Crystal	Space group	Case	Method	Remark	Formation energy [eV per atom]	measured
CuSO4	F-43m	-	PBE+D3(BJ)	-	-0.9	CuSO4 (chalcocyanite, Pnma): formation enthalpy -184.36 kcal/mol, or -1.3324 eV/atom
GeBiInTe4	No. 119	-	r²SCAN+rVV10	doubtful: it includes the strain energy of another functional's geometry	-0.1	-
ZnLiSb	No. 129	-	PET-OMAD-S (machine-learned potential)	-	-0.3	-
ordered Ga0.5Al1.5O3	No. 148	R-3 ordered phase, 12% dissimilar pairs	MACE-MPA-0+D3(BJ) (machine-learned potential)	-	-3.0	-
Ti2Pb2P3Cl3	No. 187	-	DFT (r2SCAN)	-	-0.7	-
rock-salt GeS	No. 225	-	rev-vdW-DF2	-	-0.4	GeS (orthorhombic, Pnma): formation enthalpy -69 kJ/mol
KBa2Nb3O9	P-3m1	-	MACE-MPA-0 (machine-learned potential)	-	-2.8	-
HfS	No. 225	-	PET-MAD-S 1.6 (machine-learned potential)	-	-1.3	-
BiScLi2S4	No. 12	-	PET-MAD-S 1.6+D3(BJ) (machine-learned potential)	-	-1.5	-
PdPtI4	Pc	-	DFT (PBE)	doubtful: it includes the strain energy of another functional's geometry	-0.3	-
Co7ZrSi8	No. 47	-	MACE-MPA-0 (machine-learned potential)	doubtful: it relaxed to a cell whose proportions differ from the given one's by over 8%	-0.4	-
NiMn3	No. 221	-	DFT (PBE)	not the ground state	0.0	-
TaSiC2	No. 160	-	rVV10	doubtful: it includes the strain energy of another functional's geometry	0.1	-
MgAl2HfO6	Imm2	-	DFT (PBEsol)	-	-3.1	-
ordered Mg0.625Cd0.375S	No. 16	-	WC	-	-1.2	-
SnPtS4	-	sheet	PET-MAD-S 1.6 (machine-learned potential)	-	-0.5	-
SnMg3O4	No. 12	-	MACE-MPA-0 (machine-learned potential)	-	-2.2	-
ordered In0.5Ga0.5Te	No. 23	-	DFT (LDA)	-	-0.2	-
ReTe2	No. 164	-	PET-OMat-S (machine-learned potential)	doubtful: it includes the strain energy of another functional's geometry	0.3	-
ZrMoN2	P-6m2	-	PET-OMat-S (machine-learned potential)	-	-1.0	-
Mn2YGe2C	No. 123	ferromagnetic order	DFT (r2SCAN)	doubtful: it includes the strain energy of another functional's geometry	-0.4	-
NbTaY2O8	No. 71	-	MACE-MPA-0 (machine-learned potential)	-	-3.2	-
TaBGe2	No. 160	-	PET-OMat-S (machine-learned potential)	-	0.5	-
ordered Hf0.75Ti0.25O2	No. 21	-	LAK	-	-3.8	-
MnCdSeTe	No. 166	-	DFT (LDA)	-	-0.1	-
Zn3MnSeTe3	No. 38	-	BLYP	doubtful: it includes the strain energy of another functional's geometry	-0.5	-
InYN2	No. 129	-	WC	doubtful: it includes the strain energy of another functional's geometry	-0.9	-
TiHfSr2O6	No. 87	-	DFT (PBEsol)	doubtful: it includes the strain energy of another functional's geometry	-3.3	-
Ti2AlLiO6	No. 25	-	SevenNet-0 (machine-learned potential)	-	-2.8	-
PdPtSi2	No. 9	-	DFT (PBE)	-	-0.6	-
Zn3SSe2	No. 156	-	DFT (PBEsol)	-	-0.7	-
NbRu3Al2	P-3m1	-	DFT (PBE)	-	-0.6	-